Calculated properties

We ran r2SCAN on Ge on N's site in wurtzite GaN [P63mc] (in its lowest form at each charge) (remark: not checked against measurements) and found that its relaxation volume in charge state +1 with the Fermi level at the valence band maximum is 18.0 Å3, its defect relaxation volume in charge state +1 at E_F = E_CBM is 23.7 Å3, its biaxial strain coefficient of the formation energy ((001) plane, tensile strain positive) in charge state +1, Fermi energy at the valence-band maximum is -273 meV/% and its dE^f/dε under [100] uniaxial tension, charge state +1, E_F = E_V is -92 meV/%.
We ran RPBE on Ta on Ir's site next to a vacancy of Ir in fcc Ir [Fm-3m] (in the lowest form on its migration path) (remark: a rival form or path lies close; the same calculation in PBEsol missed its lab check) and found that its V_rel is -2.5 Å3.
When substitutional As on the Si site in C54 titanium disilicide [Fddd] is calculated with RPBE (remark: not checked against measurements), the V_rel is 2.5 Å3, the formation energy sensitivity to equibiaxial tensile strain in the (001) plane, ∂E_form/∂ε is -44 meV/% and the strain derivative of the defect formation energy under uniaxial tension along [100] is -20 meV/%.
When F on O's site next to interstitial F in monoclinic ZrO2 [P21/c] (in its lowest form at each charge) is calculated with HSE06 (remark: not checked against measurements), the defect relaxation volume for q = 0 is 0.1 Å3, the slope of the defect formation energy versus biaxial strain in the (001) plane (tensile positive) for charge state 0 is 16 meV/% and the dE_f/dε (uniaxial stress ∥ [100], tensile ε > 0, q = 0) is 47 meV/%.
We ran HSE06 on a vanadium interstitial defect in zincblende Si0.5Ge0.5 (an ordered alloy, in its lowest form at each charge) (remark: not checked against measurements) and found that its relaxation volume in charge state +2 with the Fermi level at the valence band maximum is 10.8 Å3, its defect relaxation volume in charge state +2 at E_F = E_CBM is 5.2 Å3, its biaxial strain coefficient of the formation energy ((001) plane, tensile strain positive) in charge state +2, Fermi energy at the valence-band maximum is -74 meV/% and its dE^f/dε under [110] uniaxial tension, charge state +2, E_F = E_V is -36 meV/%.
We ran r2SCAN on C bound to the Ta vacancy in tantalum nitride [P-6m2] (C next to 1 N, host N displaced off the lattice sites) (remark: rough, from a coarse k-mesh) and found that its V_rel is 0.0 Å3.
We ran HSE06 on Se on N's site in wurtzite AlN [P63mc] (in its lowest form at each charge) (remark: not checked against measurements) and found that its defect relaxation volume for q = 0 is 18.0 Å3, its slope of the defect formation energy versus biaxial strain in the (001) plane (tensile positive) for charge state 0 is -317 meV/%, its strain derivative of the defect formation energy for uniaxial stress along [100] (tensile strain positive), charge state 0, minimum over defect orientations is -118 meV/% and its strain sensitivity of the defect formation energy under [100] uniaxial tensile stress, signed maximum over orientations (q = 0) is -102 meV/%.
We ran HSE06 on B on Ga's site next to O on As's site in zinc-blende GaAs [F-43m] (in its lowest form at each charge) and found that its relaxation volume in charge state -1 with the Fermi level at the valence band maximum is -26.4 Å3, its defect relaxation volume in charge state -1 at E_F = E_CBM is -45.3 Å3, its min. slope of formation energy vs. (001) biaxial tensile strain across orientational variants of the defect, q = -1, E_F = VBM is 48 meV/%, its largest (most positive) strain derivative of the formation energy among defect orientations, (001) biaxial tension, charge state -1, Fermi level at the valence band maximum is 313 meV/%, its lowest slope of formation energy vs. tensile strain among defect orientations, uniaxial stress along [110], charge -1, Fermi level at the valence band maximum is 5 meV/% and its upper limit over orientations of the formation energy vs. tensile strain slope, uniaxial stress along [110], charge -1, Fermi energy at the valence band edge is 215 meV/%.
We ran r2SCAN on a Si monovacancy in ruthenium monosilicide [Pm-3m] and found that its defect relaxation volume (108-site supercell) is -6.1 Å3.
When a defect pair of a H interstitial defect and substitutional Mg on the Hf site in monoclinic hafnium oxide [P21/c] (in its lowest form at each charge) is calculated with HSE06 (remark: not checked against measurements), the relaxation volume in charge state -1 with the Fermi level at the valence band maximum is 1.1 Å3, the defect relaxation volume in charge state -1 at E_F = E_CBM is 1.0 Å3, the biaxial strain coefficient of the formation energy ((001) plane, tensile strain positive) in charge state -1, Fermi energy at the valence-band maximum is -38 meV/% and the dE^f/dε under [100] uniaxial tension, charge state -1, E_F = E_V is -63 meV/%.
When an O monovacancy in rhombohedral lanthanum aluminate (in its lowest form at each charge) is calculated with HSE06 (remark: rough, as the host's stress is far from linear; not checked against measurements), the relaxation volume in charge state +2 with the Fermi level at the valence band maximum is 0.4 Å3, the defect relaxation volume in charge state +2 at E_F = E_CBM is -2.6 Å3, the biaxial strain coefficient of the formation energy ((001) plane, tensile strain positive) in charge state +2, Fermi energy at the valence-band maximum is 8 meV/%, the lowest slope of formation energy vs. tensile strain among defect orientations, uniaxial stress along [100], charge +2, Fermi level at the valence band maximum is -3 meV/% and the upper limit over orientations of the formation energy vs. tensile strain slope, uniaxial stress along [100], charge +2, Fermi energy at the valence band edge is 4 meV/%.
When the Mg–vacancy pair in alpha-titanium (in the lowest form on its migration path) is calculated with r2SCAN (remark: a rival form or path lies close; the same calculation in PBEsol missed its lab check), the V_rel is -2.6 Å3.